Within r2SCAN meta-GGA, cubic TiRuPtZn [F-43m] is found to have an electrons per atom (filled shells, Ti 3d) of 2.8, a band centre from the Fermi level (filled shells, Ti 3d) of -2.98 eV, an electrons per atom (filled shells, Ru 4d) of 7.6, a band centre from the Fermi level (filled shells, Ru 4d) of -2.55 eV, an electrons per atom (filled shells, Pt 5d) of 9.0 and a band centre from the Fermi level (filled shells, Pt 5d) of -4.51 eV.

Within r2SCAN meta-GGA, tetragonal Mn5Co [P4/mmm] is found to have an electrons per atom (filled shells, Mn 3d) of 5.6, a band centre from the Fermi level (filled shells, Mn 3d) of -3.13 eV, an electrons per atom (filled shells, Co 3d) of 7.9 and a band centre from the Fermi level (filled shells, Co 3d) of -2.04 eV.

tetragonal RbLiHgS2 [I-4m2] was studied in r²SCAN+rVV10, where its electrons per atom (filled shells, Rb 4p) equals 6.0, its band centre from the valence band top (filled shells, Rb 4p) equals -10.53 eV, its electrons per atom (filled shells, Hg 5d) equals 9.9, its band centre from the valence band top (filled shells, Hg 5d) equals -6.47 eV, its electrons per atom (filled shells, S 3p) equals 5.2 and its band centre from the valence band top (filled shells, S 3p) equals -1.76 eV.

monoclinic Ca2RuOsO6 [P2_1/m] was studied in r2SCAN meta-GGA, where its electrons per atom (filled shells, Ru 4d) equals 6.2, its band centre from the Fermi level (filled shells, Ru 4d) equals -3.30 eV, its electrons per atom (filled shells, Os 5d) equals 5.5, its band centre from the Fermi level (filled shells, Os 5d) equals -4.77 eV, its electrons per atom (filled shells, O 2p) equals 5.0 and its band centre from the Fermi level (filled shells, O 2p) equals -4.84 eV.

Within r²SCAN+U, orthorhombic Sr5MnFe4O10 [Fmmm] is found to have an electrons per atom (filled shells, Mn 3d) of 5.2, a band centre from the valence band top (filled shells, Mn 3d) of -3.37 eV, an electrons per atom (filled shells, Fe 3d) of 6.1, a band centre from the valence band top (filled shells, Fe 3d) of -4.62 eV, an electrons per atom (filled shells, O 2p) of 5.3 and a band centre from the valence band top (filled shells, O 2p) of -3.55 eV.

orthorhombic La2Co2Sn [Cmmm] was studied in r2SCAN meta-GGA, where its electrons per atom (filled shells, Sn 5s) equals 1.4, its band centre from the Fermi level (filled shells, Sn 5s) equals -7.19 eV, its electrons per atom (filled shells, Sn 5p) equals 2.9 and its band centre from the Fermi level (filled shells, Sn 5p) equals -1.85 eV.

Rh4AuZnGa2 [P4/mmm] was studied in r2SCAN meta-GGA, where its electrons per atom (filled shells, Rh 4d) equals 8.5, its band centre from the Fermi level (filled shells, Rh 4d) equals -2.26 eV, its electrons per atom (filled shells, Au 5d) equals 9.6, its band centre from the Fermi level (filled shells, Au 5d) equals -4.60 eV, its electrons per atom (filled shells, Zn 3d) equals 10 and its band centre from the Fermi level (filled shells, Zn 3d) equals -7.06 eV.

monoclinic KTi2Cl6 [C2/m] was studied in r²SCAN+U+rVV10, where its electrons per atom (filled shells, K 3p) equals 6.0, its band centre from the valence band top (filled shells, K 3p) equals -13.78 eV, its electrons per atom (filled shells, Ti 3d) equals 2.5, its band centre from the valence band top (filled shells, Ti 3d) equals -2.42 eV, its electrons per atom (filled shells, Cl 3p) equals 5.5 and its band centre from the valence band top (filled shells, Cl 3p) equals -4.18 eV.

orthorhombic La11Rh4In9 [Cmmm] was studied in r2SCAN meta-GGA, where its electrons per atom (filled shells, La 5d) equals 2.1, its band centre from the Fermi level (filled shells, La 5d) equals -1.92 eV, its electrons per atom (filled shells, La 4f) equals 0.2, its band centre from the Fermi level (filled shells, La 4f) equals -1.39 eV, its electrons per atom (filled shells, Rh 4d) equals 8.3 and its band centre from the Fermi level (filled shells, Rh 4d) equals -2.28 eV.

Within r2SCAN meta-GGA, hexagonal Mg6IrIn2 [P-62m] is found to have an electrons per atom (filled shells, Ir 5d) of 8.7, a band centre from the Fermi level (filled shells, Ir 5d) of -2.29 eV, an electrons per atom (filled shells, In 5s) of 1.6, a band centre from the Fermi level (filled shells, In 5s) of -5.52 eV, an electrons per atom (filled shells, In 5p) of 3.3 and a band centre from the Fermi level (filled shells, In 5p) of -2.55 eV.

Within r²SCAN+rVV10, monoclinic La2EuGe2S8 [Cc] is found to have an electrons per atom (filled shells, La 5d) of 1.6, an electrons per atom (filled shells, La 4f) of 0.2, a band centre from the valence band top (filled shells, La 4f) of -3.55 eV, an electrons per atom (filled shells, Eu 5d) of 1.2, an electrons per atom (filled shells, Eu 4f) of 6.9 and a band centre from the valence band top (filled shells, Eu 4f) of -0.07 eV.

Within r²SCAN+rVV10, monoclinic C12H10Br2CdN4S2 [C2/c] is found to have an electrons per atom (filled shells, H 1s) of 0.6, a band centre from the valence band top (filled shells, H 1s) of -6.99 eV, an electrons per atom (filled shells, S 3p) of 4.4, a band centre from the valence band top (filled shells, S 3p) of -2.15 eV, an electrons per atom (filled shells, Br 4p) of 5.7 and a band centre from the valence band top (filled shells, Br 4p) of -1.63 eV.

orthorhombic Zr3PdPt2InAl2 [Amm2] was studied in r2SCAN meta-GGA, where its electrons per atom (filled shells, Zr 4d) equals 2.9, its band centre from the Fermi level (filled shells, Zr 4d) equals -2.74 eV, its electrons per atom (filled shells, Pd 4d) equals 9.2, its band centre from the Fermi level (filled shells, Pd 4d) equals -4.31 eV, its electrons per atom (filled shells, Pt 5d) equals 8.8 and its band centre from the Fermi level (filled shells, Pt 5d) equals -4.28 eV.

Ba2InV3O11 [P21/c] was studied in r2SCAN meta-GGA, where its electrons per atom (filled shells, Ba 5p) equals 5.9, its band centre from the valence band top (filled shells, Ba 5p) equals -9.80 eV, its electrons per atom (filled shells, In 5s) equals 0.5, its band centre from the valence band top (filled shells, In 5s) equals -4.86 eV, its electrons per atom (filled shells, In 5p) equals 0.7 and its band centre from the valence band top (filled shells, In 5p) equals -3.12 eV.

Within r²SCAN+rVV10, triclinic C15H16AlN3O [P-1] is found to have an electrons per atom (filled shells, N 2p) of 3.1, a band centre from the valence band top (filled shells, N 2p) of -5.62 eV, an electrons per atom (filled shells, H 1s) of 0.7, a band centre from the valence band top (filled shells, H 1s) of -5.71 eV, an electrons per atom (filled shells, Al 3p) of 1.1 and a band centre from the valence band top (filled shells, Al 3p) of -4.74 eV.

rhombohedral Cu4SnP10 [R3m] was studied in r2SCAN meta-GGA, where its electrons per atom (filled shells, P 3p) equals 3.6 and its band centre from the valence band top (filled shells, P 3p) equals -4.38 eV.

rhombohedral Au2GaSb [R3m] was studied in r2SCAN meta-GGA, where its electrons per atom (filled shells, Sb 5s) equals 1.8, its band centre from the Fermi level (filled shells, Sb 5s) equals -9.21 eV, its electrons per atom (filled shells, Sb 5p) equals 3.3 and its band centre from the Fermi level (filled shells, Sb 5p) equals -3.43 eV.

Within r2SCAN meta-GGA, RuCuZn3 [Cmcm] is found to have an electrons per atom (filled shells, Ru 4d) of 8.1, a band centre from the Fermi level (filled shells, Ru 4d) of -2.08 eV, an electrons per atom (filled shells, Cu 3d) of 9.8, a band centre from the Fermi level (filled shells, Cu 3d) of -3.42 eV, an electrons per atom (filled shells, Zn 3d) of 10 and a band centre from the Fermi level (filled shells, Zn 3d) of -7.63 eV.

tetragonal Cs3W2OCl10 [I4/mmm] was studied in r²SCAN+U+rVV10, where its electrons per atom (filled shells, Cs 5p) equals 6.0, its band centre from the valence band top (filled shells, Cs 5p) equals -6.93 eV, its electrons per atom (filled shells, W 5d) equals 3.7, its band centre from the valence band top (filled shells, W 5d) equals -3.81 eV, its electrons per atom (filled shells, O 2p) equals 4.7 and its band centre from the valence band top (filled shells, O 2p) equals -5.41 eV.

tetragonal Zr2PdGe2 [P4/mbm] was studied in r2SCAN meta-GGA, where its electrons per atom (filled shells, Zr 4d) equals 3.1, its band centre from the Fermi level (filled shells, Zr 4d) equals -2.47 eV, its electrons per atom (filled shells, Pd 4d) equals 9.2, its band centre from the Fermi level (filled shells, Pd 4d) equals -3.66 eV, its electrons per atom (filled shells, Ge 4s) equals 1.3 and its band centre from the Fermi level (filled shells, Ge 4s) equals -9.63 eV.

Within r2SCAN meta-GGA, hexagonal Nb4SnC2As [P-6m2] is found to have an electrons per atom (filled shells, Nb 4d) of 4.1, a band centre from the Fermi level (filled shells, Nb 4d) of -3.47 eV, an electrons per atom (filled shells, Sn 5s) of 1.4, a band centre from the Fermi level (filled shells, Sn 5s) of -7.97 eV, an electrons per atom (filled shells, Sn 5p) of 2.7 and a band centre from the Fermi level (filled shells, Sn 5p) of -3.54 eV.

triclinic C13H6F5N [P-1] was studied in r²SCAN+rVV10, where its electrons per atom (filled shells, F 2p) equals 5.2 and its band centre from the valence band top (filled shells, F 2p) equals -6.57 eV.

Within r²SCAN+U, monoclinic Cs2NpBr4F2 [C2/m] is found to have an electrons per atom (filled shells, Br 4p) of 5.5, a band centre from the valence band top (filled shells, Br 4p) of -1.34 eV, an electrons per atom (filled shells, F 2p) of 5.4 and a band centre from the valence band top (filled shells, F 2p) of -3.96 eV.

Within r²SCAN+rVV10, monoclinic CsRbAgP [P2_1/m] is found to have an electrons per atom (filled shells, P 3p) of 4.6 and a band centre from the valence band top (filled shells, P 3p) of -1.13 eV.